Simulation summary

Q: What does harmonic transition-state theory on RPBE//rev-vdW-DF2 give for oxygen atom transfer from the adsorbed CH(O)CHCHCHCH ring to the Ir(211) surface to leave adsorbed Cp?
A: The log10(k_1/s⁻¹), forward step, T = 200 °C is -1.6, the log10(k_1/s⁻¹), forward step, T = 300 °C is 1.0, the log10(k_1/s⁻¹), forward step, T = 400 °C is 2.8 and the log10 of the reverse rate constant in s⁻¹ at 300 °C, per site at unit coverages is -7.8.

Q: What does harmonic transition-state theory on rev-vdW-DF2 give for MoO2F2* dissociation to MoOF2* + O* on H/Mo(110) with 10.7 H atoms/nm² (surface cell area 1.12 nm²) (remark: this method missed its lab check on clean surfaces' barriers; only an estimate, as no saddle converged; may be too fast, as any rise to the separated fragments isn't counted)?
A: The log10(k_1/s⁻¹), forward step, T = 200 °C is 8.6, the log10(k_1/s⁻¹), forward step, T = 300 °C is 9.4, the log10(k_1/s⁻¹), forward step, T = 400 °C is 9.9 and the log10(s_r) at 300 °C, with s_r the reactive sticking coefficient without blocking by the layer is 0.0.